DFT results

Crystal	Space group	Theory	Heat of formation [eV/atom]
Al2SeS2	Cc, no. 9	r2SCAN+rVV10	-1.15
SnBaS3	Pnma, no. 62	r²SCAN	-1.33
Ca4N2S	Cmcm, no. 63	r²SCAN	-1.37
NbAgCs2Se4	Fddd, no. 70	r2SCAN+rVV10	-1.12
Tc2P3	C2/m, no. 12	r²SCAN	-0.60
OsTi16C8As7	P-6m2, no. 187	r²SCAN	-0.90
IrNi5	C2/m, no. 12	r²SCAN	0.01
Sn2Rh	I4/mcm, no. 140	r²SCAN	-0.36